compound, system, functional, remark, ΔE_rxn (electronic) [eV], "free energy change of the reaction at 200 °C, 1 bar of each gas [eV]", "free energy change of the reaction at 300 °C, 1 bar of each gas [eV]", "free energy change of the reaction at 400 °C, 1 bar of each gas [eV]"
reaction Rh(Me-amd)(CO)2(g) + O2(g) → Rh(s) + CH3NC(CH3)NCH2(g) + 2 CO2(g) + 1/2 H2(g), "Me-amd: N,N'-dimethylacetamidinate", RPBE//rev-vdW-DF2, "this method missed its lab check, putting depositions too far uphill", -3.72, -4.61, -4.77, -4.93
the reaction Ir(EtCp)(cod)(g) + 30 HCOOH(g) → Ir(s) + 45 CO(g) + 51/2 H2(g) + 15 H2O(g), "cod: 1,5-cyclooctadiene", optB88-vdW//rev-vdW-DF2, "this method missed its lab check, putting depositions too far uphill", 45.88, 0.99, -6.75, -14.50
reaction Cu(hfac)2(g) + 2 Zn(C2H5)2(g) → Cu(s) + 2 Zn(C2H5)(hfac)(g) + C2H4(g) + C2H6(g), hfac: hexafluoroacetylacetonate, RPBE//rev-vdW-DF2, "this method missed its lab check, putting depositions too far uphill", -2.22, -2.97, -3.13, -3.28
MoSi2(s) formation via MoI4(g) + 4 SiH3Cl(g) → MoSi2(s) + 2 SiCl2(g) + 6 H2(g) + 2 I2(g), -, RPBE//rev-vdW-DF2, "this method missed its lab check, putting depositions too far uphill", 2.44, -0.44, -0.98, -1.51
overall reaction W(C6H6)2(g) + 3N2H4(g) = W(s) + C6H6(g) + 6HCN(g) + 6H2(g), -, RPBE//rev-vdW-DF2, "this method missed its lab check, putting depositions too far uphill", 3.29, -4.63, -5.93, -7.24
the reaction Ni(acac)2(g) + 8 O2(g) → Ni(s) + 10 CO2(g) + 7 H2(g), acac: acetylacetonate, r2SCAN+rVV10//rev-vdW-DF2, "this method missed its lab check, putting depositions too far uphill", -28.91, -34.61, -35.55, -36.51
reaction Co(iPr-dad)2(g) + Si2Cl6(g) + H2(g) → CoSi2(s) + 6 C2H4(g) + 4 HCN(g) + 6 HCl(g), "iPr-dad: 1,4-diisopropyl-1,4-diazabutadiene", rev-vdW-DF2, "this method missed its lab check, putting depositions too far uphill", 13.90, 2.86, 0.83, -1.19
reaction Ti(N(CH3)2)3Cp(g) + 2 SiH3Cl(g) → TiSi(s) + 3 CH3NCH2(g) + SiCl2(g) + 5/2 C2H4(g) + 2 H2(g), -, RPBE//rev-vdW-DF2, "this method missed its lab check, putting depositions too far uphill", 3.99, -0.33, -1.15, -1.98